Relaxed structures from a DFT study of S on Si's site at the 90° Shockley partial in Si (Fd-3m)

They can include metastable forms and reference structures, such as a clean host or a free molecule. Learned potentials proposed many of the starting structures, and made any amorphous part.

The defect in the dipole's cell (SSi575, charge +2), relaxed in r2SCAN:
576
Lattice="18.8602 -18.9094 0.0129 21.0645 18.9094 -0.0214 0 0 15.3992" pbc="T T T"
Si 19.646 -16.149 0.025
Si 21.834 -15.348 0.024
Si 15.065 -12.999 0.021
Si 21.737 -12.992 0.016
Si 17.291 -12.206 0.022
Si 23.921 -12.167 0.013
Si 10.55 -9.864 0.022
Si 17.258 -9.839 0.015
Si 23.889 -9.827 0.007
Si 19.484 -9.054 0.012
Si 19.514 -6.693 0.01
Si 28.315 -5.981 0.011
Si 8.26 -5.885 0.013
Si 15.069 -5.895 0.006
Si 21.742 -5.903 0.004
Si 28.306 -3.652 0.013
Si 8.186 -3.511 0.002
Si 15.166 -3.529 0.004
Si 21.846 -3.544 0.002
Si 3.685 -2.758 0.025
Si 17.439 -2.754 0.002
Si 17.737 -0.404 0.011
Si 36.723 -0.429 0.018
Si 1.095 0.4 0.037
Si 34.502 0.354 -0.009
Si 7.341 2.79 0.004
Si 20.256 2.751 0.003
Si 13.743 2.896 0.016
Si 29.322 3.44 0.04
Si 22.506 3.546 0.001
Si 36.228 3.542 0.018
Si 15.952 3.608 0.005
Si 29.359 5.837 0.022
Si 16.013 5.944 0.008
Si 22.615 5.904 0.002
Si 31.609 6.642 0.007
Si 18.222 6.715 0.002
Si 24.859 6.679 0.004
Si 24.892 9.045 0.004
Si 18.245 9.063 0.006
Si 13.845 9.832 0.024
Si 20.456 9.847 0
Si 27.127 9.828 0.015
Si 20.427 12.201 -0.001
Si 27.104 12.204 0.004
Si 16.007 12.964 0.012
Si 22.635 12.992 -0.001
Si 22.543 15.35 -0.002
Si 18.123 16.126 0.002
Si 30.528 -2.925 0.096
Si 3.358 -0.399 0.086
Si 7.631 0.428 0.075
Si 34.005 2.703 0.051
Si 13.819 12.169 0.051
Si 13.348 0.614 0.262
Si 30.632 -0.649 0.396
Si 11.135 0.617 1.256
Si 11.719 -3.424 1.808
Si 10.578 2.868 1.76
Si 18.426 -12.984 1.944
Si 25.027 -12.956 1.924
Si 13.902 -12.251 1.947
Si 20.634 -12.195 1.94
Si 13.893 -9.858 1.935
Si 20.595 -9.84 1.934
Si 27.191 -9.813 1.905
Si 16.133 -9.061 1.942
Si 29.413 -9.086 1.924
Si 9.43 -9.041 1.947
Si 22.804 -9.043 1.934
Si 29.406 -6.761 1.93
Si 16.165 -6.684 1.942
Si 22.827 -6.693 1.929
Si 9.435 -6.636 1.934
Si 18.412 -5.906 1.936
Si 25.044 -5.914 1.922
Si 11.687 -5.823 1.872
Si 25.127 -3.561 1.919
Si 18.515 -3.542 1.937
Si 33.748 -2.858 1.948
Si 14.056 -2.7 1.908
Si 20.766 -2.75 1.924
S 33.491 -0.564 1.859
Si 21.045 -0.399 1.906
Si 27.627 -0.445 1.854
Si 23.318 0.392 1.851
Si 37.752 0.418 1.931
Si 23.617 2.741 1.912
Si 4.08 2.762 1.939
Si 16.964 2.759 1.934
Si 32.73 3.392 1.95
Si 25.909 3.491 1.908
Si 6.231 3.61 1.907
Si 19.19 3.551 1.93
Si 12.712 3.73 1.921
Si 32.726 5.811 1.933
Si 19.294 5.906 1.928
Si 25.986 5.869 1.918
Si 12.734 6.038 1.929
Si 14.947 6.742 1.932
Si 21.519 6.698 1.926
Si 8.347 6.772 1.862
Si 28.266 9.032 1.939
Si 14.951 9.071 1.942
Si 21.555 9.057 1.928
Si 23.78 9.845 1.927
Si 17.149 9.852 1.93
Si 17.12 12.197 1.932
Si 23.758 12.209 1.927
Si 19.317 12.979 1.927
Si 25.981 13.008 1.93
Si 19.229 15.327 1.924
Si 21.41 16.141 1.923
Si 21.111 18.5 1.934
Si 16.34 -16.137 1.952
Si 18.54 -15.338 1.952
Si 31.599 -5.961 2.004
Si 4.837 -3.536 1.954
Si 27.351 -2.798 1.951
Si 7.06 -2.707 1.96
Si 14.528 -0.372 2.009
Si 4.484 0.415 2.007
Si 16.745 0.404 1.958
Si 30.39 2.659 2.021
Si 28.246 6.632 1.959
Si 31.551 -3.606 2.08
Si 6.796 -0.34 2.111
Si 29.852 0.354 2.332
Si 11.233 -0.341 3.464
Si 9.469 3.683 3.696
Si 26.087 -9.073 3.836
Si 26.085 -6.747 3.846
Si 12.791 -6.63 3.827
Si 21.842 -3.548 3.846
Si 24.07 -2.758 3.841
Si 10.659 -2.648 3.756
Si 24.3 -0.405 3.806
Si 36.701 -0.43 3.831
Si 34.452 0.35 3.8
Si 26.524 0.372 3.756
Si 34.009 2.705 3.831
Si 13.684 2.783 3.826
Si 22.52 3.542 3.839
Si 36.233 3.537 3.848
Si 22.626 5.905 3.845
Si 9.45 6.008 3.764
Si 24.873 6.684 3.841
Si 11.643 6.774 3.85
Si 24.91 9.06 3.846
Si 22.527 15.339 3.85
Si 19.654 -16.143 3.879
Si 21.839 -15.34 3.875
Si 15.069 -13.005 3.867
Si 21.736 -12.99 3.865
Si 17.295 -12.211 3.867
Si 23.928 -12.195 3.858
Si 10.548 -9.868 3.867
Si 23.887 -9.852 3.854
Si 17.262 -9.846 3.862
Si 19.487 -9.059 3.859
Si 12.776 -9.03 3.851
Si 19.517 -6.699 3.856
Si 28.301 -6.049 3.85
Si 15.053 -5.869 3.865
Si 21.741 -5.904 3.853
Si 8.323 -5.804 3.868
Si 28.317 -3.745 3.859
Si 34.832 -3.577 3.902
Si 15.125 -3.491 3.869
Si 8.311 -3.389 3.858
Si 3.661 -2.766 3.87
Si 17.419 -2.741 3.863
Si 3.344 -0.406 3.879
Si 17.721 -0.391 3.918
Si 1.114 0.409 3.862
Si 13.43 0.426 3.9
Si 19.993 0.4 3.864
Si 26.983 2.701 3.867
Si 20.269 2.752 3.851
Si 7.296 2.893 3.859
Si 15.9 3.557 3.855
Si 29.355 5.824 3.912
Si 15.99 5.909 3.856
Si 31.607 6.636 3.863
Si 18.204 6.693 3.851
Si 18.235 9.044 3.851
Si 11.638 9.095 3.856
Si 13.851 9.832 3.867
Si 20.445 9.836 3.853
Si 27.148 9.86 3.856
Si 13.835 12.162 3.897
Si 20.419 12.191 3.854
Si 27.147 12.252 3.85
Si 16.014 12.975 3.852
Si 22.625 12.983 3.851
Si 18.144 16.13 3.855
Si 30.444 -2.87 4.03
Si 29.321 3.423 3.973
Si 7.703 0.603 4.128
Si 29.901 -0.63 4.536
Si 9.907 0.607 5.127
Si 27.685 -0.617 5.512
Si 10.445 2.851 5.629
Si 11.709 -3.434 5.741
Si 33.417 -0.447 5.73
Si 8.356 6.746 5.713
Si 16.315 -16.144 5.806
Si 18.522 -15.349 5.803
Si 18.418 -12.992 5.797
Si 25.022 -12.945 5.797
Si 13.943 -12.204 5.791
Si 20.627 -12.204 5.792
Si 13.915 -9.828 5.774
Si 20.586 -9.85 5.787
Si 27.191 -9.831 5.757
Si 22.794 -9.059 5.779
Si 29.396 -9.07 5.791
Si 9.429 -9.048 5.793
Si 16.15 -9.046 5.784
Si 16.179 -6.679 5.779
Si 22.812 -6.714 5.778
Si 29.391 -6.748 5.797
Si 9.434 -6.646 5.789
Si 31.595 -6.005 5.838
Si 18.423 -5.904 5.78
Si 25.023 -5.945 5.77
Si 11.68 -5.831 5.766
Si 4.82 -3.552 5.787
Si 25.08 -3.61 5.77
Si 18.528 -3.545 5.776
Si 27.29 -2.899 5.761
Si 33.7 -2.801 5.805
Si 7.029 -2.71 5.776
Si 14.017 -2.694 5.818
Si 20.778 -2.748 5.773
Si 21.063 -0.399 5.781
Si 4.319 0.408 5.834
Si 16.588 0.41 5.841
Si 23.303 0.406 5.756
Si 37.747 0.413 5.767
Si 4.081 2.772 5.789
Si 16.952 2.752 5.781
Si 23.596 2.755 5.773
Si 19.186 3.543 5.773
Si 25.869 3.528 5.773
Si 32.863 3.499 5.795
Si 6.238 3.629 5.803
Si 12.658 3.584 5.753
Si 12.702 5.93 5.759
Si 19.292 5.903 5.775
Si 25.97 5.894 5.775
Si 32.79 5.878 5.776
Si 14.912 6.703 5.778
Si 21.521 6.689 5.771
Si 28.225 6.665 5.806
Si 14.933 9.045 5.79
Si 21.555 9.049 5.775
Si 28.257 9.05 5.787
Si 17.139 9.829 5.771
Si 23.78 9.833 5.773
Si 17.118 12.175 5.772
Si 23.752 12.197 5.774
Si 19.311 12.981 5.778
Si 25.973 12.993 5.774
Si 19.233 15.334 5.789
Si 21.417 16.145 5.778
Si 21.136 18.509 5.77
Si 31.574 -3.686 5.891
Si 6.528 -0.375 5.89
Si 14.265 -0.333 5.945
Si 30.634 2.686 5.882
Si 31.236 0.382 6.156
Si 9.812 -0.374 7.313
Si 26.757 0.338 7.521
Si 10.408 -2.682 7.599
Si 24.44 -0.411 7.628
Si 34.523 0.376 7.629
Si 9.464 3.674 7.588
Si 9.44 5.996 7.64
Si 19.646 -16.147 7.73
Si 21.834 -15.346 7.726
Si 15.074 -12.991 7.722
Si 21.739 -12.99 7.717
Si 17.295 -12.199 7.722
Si 23.923 -12.162 7.713
Si 10.551 -9.867 7.718
Si 17.261 -9.834 7.715
Si 23.895 -9.821 7.707
Si 12.785 -9.052 7.701
Si 19.487 -9.051 7.712
Si 26.103 -9.041 7.682
Si 12.814 -6.666 7.677
Si 19.515 -6.691 7.71
Si 26.121 -6.702 7.694
Si 8.26 -5.885 7.714
Si 15.069 -5.895 7.706
Si 21.742 -5.902 7.704
Si 28.333 -5.937 7.715
Si 28.376 -3.592 7.72
Si 34.813 -3.636 7.7
Si 8.186 -3.512 7.703
Si 15.167 -3.528 7.703
Si 21.845 -3.543 7.702
Si 3.683 -2.759 7.729
Si 17.44 -2.753 7.701
Si 24.078 -2.753 7.691
Si 17.738 -0.403 7.708
Si 36.727 -0.416 7.689
Si 19.977 0.403 7.687
Si 27.019 2.696 7.659
Si 34.022 2.709 7.725
Si 7.339 2.789 7.705
Si 20.256 2.753 7.702
Si 13.744 2.895 7.714
Si 29.326 3.438 7.737
Si 22.505 3.546 7.699
Si 15.952 3.61 7.702
Si 36.23 3.555 7.717
Si 29.36 5.833 7.717
Si 16.012 5.946 7.703
Si 22.614 5.904 7.701
Si 31.61 6.638 7.701
Si 11.644 6.736 7.68
Si 18.221 6.718 7.699
Si 24.859 6.678 7.703
Si 24.892 9.045 7.704
Si 11.64 9.058 7.686
Si 18.243 9.066 7.702
Si 13.845 9.821 7.719
Si 20.455 9.847 7.701
Si 27.126 9.828 7.714
Si 20.424 12.201 7.705
Si 27.103 12.204 7.704
Si 16.017 12.94 7.694
Si 22.632 12.992 7.701
Si 22.541 15.35 7.706
Si 18.109 16.131 7.7
Si 30.588 -2.856 7.842
Si 3.355 -0.4 7.797
Si 1.093 0.401 7.759
Si 7.628 0.426 7.778
Si 13.825 12.153 7.75
Si 13.349 0.613 7.961
Si 31.137 -0.614 8.339
Si 11.136 0.616 8.955
Si 33.324 -0.606 9.389
Si 11.72 -3.424 9.507
Si 10.578 2.866 9.46
Si 18.423 -12.987 9.644
Si 25.022 -12.962 9.624
Si 13.896 -12.253 9.644
Si 20.63 -12.198 9.64
Si 13.892 -9.86 9.633
Si 20.594 -9.842 9.633
Si 27.182 -9.825 9.603
Si 16.132 -9.061 9.641
Si 29.4 -9.104 9.62
Si 9.432 -9.046 9.646
Si 22.802 -9.044 9.632
Si 29.393 -6.786 9.622
Si 16.164 -6.684 9.642
Si 22.827 -6.694 9.628
Si 9.437 -6.64 9.633
Si 18.41 -5.906 9.636
Si 25.042 -5.913 9.618
Si 11.687 -5.824 9.571
Si 25.129 -3.561 9.617
Si 18.513 -3.542 9.637
Si 33.741 -2.894 9.633
Si 27.343 -2.788 9.641
Si 14.057 -2.7 9.608
Si 20.763 -2.749 9.624
Si 21.04 -0.398 9.607
Si 27.59 -0.43 9.561
Si 23.31 0.393 9.553
Si 37.696 0.404 9.645
Si 23.615 2.741 9.612
Si 4.076 2.759 9.641
Si 16.964 2.761 9.633
Si 32.73 3.386 9.637
Si 25.907 3.493 9.606
Si 6.227 3.606 9.608
Si 19.189 3.554 9.63
Si 12.712 3.728 9.62
Si 32.722 5.801 9.626
Si 19.292 5.911 9.628
Si 25.985 5.869 9.617
Si 12.734 6.035 9.627
Si 14.948 6.738 9.631
Si 21.518 6.698 9.627
Si 8.34 6.763 9.56
Si 28.266 9.032 9.637
Si 14.952 9.065 9.64
Si 21.553 9.057 9.629
Si 17.149 9.85 9.631
Si 23.779 9.844 9.627
Si 17.115 12.192 9.633
Si 23.756 12.209 9.629
Si 19.308 12.986 9.629
Si 25.979 13.006 9.631
Si 19.211 15.336 9.627
Si 21.396 16.142 9.627
Si 21.072 18.499 9.646
Si 16.325 -16.144 9.654
Si 18.527 -15.343 9.653
Si 31.585 -6.023 9.709
Si 4.836 -3.537 9.656
Si 7.059 -2.708 9.661
Si 14.53 -0.371 9.708
Si 4.477 0.413 9.716
Si 16.748 0.406 9.657
Si 30.379 2.654 9.719
Si 28.246 6.634 9.654
Si 31.574 -3.702 9.763
Si 6.792 -0.342 9.815
Si 29.784 0.353 9.963
Si 11.235 -0.342 11.163
Si 34.233 0.335 11.439
Si 9.469 3.68 11.395
Si 26.083 -9.077 11.534
Si 26.082 -6.75 11.541
Si 12.791 -6.631 11.527
Si 28.297 -6.053 11.54
Si 28.317 -3.747 11.541
Si 21.839 -3.551 11.545
Si 24.064 -2.76 11.536
Si 10.66 -2.649 11.455
Si 24.283 -0.406 11.513
Si 36.549 -0.425 11.518
Si 26.498 0.372 11.456
Si 33.982 2.704 11.54
Si 13.685 2.784 11.526
Si 22.52 3.542 11.54
Si 36.208 3.533 11.545
Si 22.626 5.905 11.545
Si 9.448 6.004 11.462
Si 24.873 6.683 11.541
Si 11.641 6.767 11.548
Si 24.91 9.059 11.546
Si 27.148 12.251 11.549
Si 22.52 15.34 11.549
Si 19.645 -16.147 11.578
Si 21.832 -15.344 11.576
Si 15.062 -13.01 11.564
Si 21.731 -12.994 11.565
Si 17.287 -12.214 11.566
Si 23.924 -12.198 11.558
Si 10.549 -9.874 11.568
Si 23.884 -9.855 11.553
Si 17.259 -9.849 11.561
Si 19.485 -9.061 11.558
Si 12.775 -9.031 11.55
Si 19.515 -6.701 11.555
Si 15.053 -5.869 11.565
Si 21.739 -5.906 11.551
Si 8.324 -5.806 11.567
Si 34.809 -3.61 11.583
Si 15.126 -3.491 11.569
Si 8.313 -3.391 11.557
Si 3.656 -2.768 11.571
Si 17.418 -2.74 11.564
Si 3.325 -0.409 11.584
Si 17.721 -0.39 11.618
Si 1.086 0.403 11.568
Si 13.432 0.426 11.6
Si 19.992 0.4 11.567
Si 26.974 2.699 11.568
Si 20.268 2.753 11.551
Si 7.296 2.89 11.559
Si 15.9 3.557 11.555
Si 29.351 5.831 11.609
Si 15.99 5.91 11.558
Si 31.607 6.629 11.56
Si 18.203 6.697 11.554
Si 18.231 9.049 11.556
Si 11.635 9.085 11.552
Si 13.852 9.809 11.572
Si 20.443 9.838 11.554
Si 27.149 9.859 11.555
Si 13.836 12.13 11.597
Si 20.412 12.193 11.553
Si 16.01 12.958 11.567
Si 22.619 12.984 11.552
Si 18.103 16.143 11.551
Si 30.451 -2.883 11.68
Si 29.304 3.436 11.656
Si 7.707 0.601 11.827
Si 29.881 -0.635 12.14
Si 9.91 0.607 12.826
Si 27.689 -0.623 13.191
Si 10.446 2.852 13.328
Si 11.71 -3.434 13.44
Si 27.284 -2.905 13.44
Si 37.665 0.399 13.437
Si 8.355 6.742 13.412
Si 16.297 -16.151 13.496
Si 18.509 -15.355 13.502
Si 18.41 -12.998 13.494
Si 25.02 -12.948 13.496
Si 13.939 -12.207 13.489
Si 20.621 -12.209 13.491
Si 20.582 -9.854 13.486
Si 13.913 -9.83 13.474
Si 27.187 -9.836 13.454
Si 22.791 -9.064 13.477
Si 29.394 -9.08 13.486
Si 9.429 -9.05 13.493
Si 16.149 -9.048 13.484
Si 29.383 -6.761 13.487
Si 16.178 -6.681 13.479
Si 22.807 -6.717 13.476
Si 9.435 -6.648 13.489
Si 31.588 -6.023 13.528
Si 18.422 -5.905 13.479
Si 25.018 -5.95 13.465
Si 11.681 -5.832 13.465
Si 31.553 -3.705 13.549
Si 4.821 -3.554 13.484
Si 25.074 -3.615 13.464
Si 18.527 -3.546 13.476
Si 33.677 -2.808 13.488
Si 7.03 -2.711 13.474
Si 14.017 -2.694 13.518
Si 20.777 -2.75 13.473
Si 33.363 -0.459 13.502
Si 21.06 -0.4 13.485
Si 4.322 0.407 13.526
Si 16.587 0.41 13.543
Si 23.299 0.405 13.463
Si 4.081 2.771 13.487
Si 16.952 2.753 13.482
Si 23.595 2.754 13.475
Si 19.186 3.543 13.473
Si 25.868 3.529 13.474
Si 32.854 3.498 13.496
Si 6.237 3.628 13.502
Si 12.659 3.585 13.454
Si 12.702 5.93 13.46
Si 19.292 5.903 13.475
Si 25.97 5.895 13.477
Si 32.786 5.878 13.486
Si 14.913 6.7 13.483
Si 21.52 6.689 13.471
Si 28.225 6.666 13.507
Si 14.933 9.041 13.498
Si 21.555 9.048 13.473
Si 28.257 9.051 13.488
Si 17.136 9.832 13.484
Si 23.78 9.832 13.473
Si 17.112 12.18 13.485
Si 23.753 12.197 13.471
Si 19.305 12.985 13.478
Si 25.973 12.992 13.473
Si 19.221 15.34 13.469
Si 21.407 16.146 13.477
Si 21.085 18.506 13.47
Si 6.53 -0.376 13.586
Si 14.265 -0.333 13.646
Si 30.612 2.716 13.568
Si 31.155 0.404 13.78
Si 9.815 -0.374 15.011
Si 26.78 0.329 15.214
Si 10.409 -2.682 15.298
Si 24.452 -0.413 15.327
Si 9.465 3.676 15.288
Si 9.441 5.999 15.34
Si 12.785 -9.052 15.401
Si 26.097 -9.055 15.381
Si 12.813 -6.666 15.377
Si 26.099 -6.72 15.393
Si 34.81 -3.592 15.389
Si 24.082 -2.754 15.389
Si 19.975 0.401 15.389
Si 27.02 2.692 15.359
Si 11.646 6.74 15.381
Si 11.641 9.064 15.387
